Compound; System; Functional; Remark; Most stable defect charge state with the Fermi energy at the amorphous InGaZnO4 valence-band edge [e]; Equilibrium charge state at E_F = E_C in a-InGaZnO4 [e]
Al vacancy decorated with 2 H atoms near the amorphous Al2O3/amorphous InGaZnO4 interface; at a depth of 1.8 Å in amorphous Al2O3 from interface 1; HSE; "one site in one model; shallow levels aren't counted"; 1; -1